| formula | symmetry | theory | O diffusion activation energy E_a (2% of O sites vacant, MD with a DFT-corrected MLIP) [eV] | base-10 logarithm of the oxygen tracer diffusivity D* (or its upper bound) at 1200 K and 2% vacancies on the O sublattice, by MD using a DFT-corrected machine-learning potential [cm²/s] | log O-ion conductivity (or upper bound) at 1200 K with 2% O vacancies [log₁₀ of S/cm] |
|---|---|---|---|---|---|
| Ca2FeAlO5 | Ima2 | PET-OMat corrected by r2SCAN+U, by classical dynamics | 0.57 | -6.99 | -1.25 |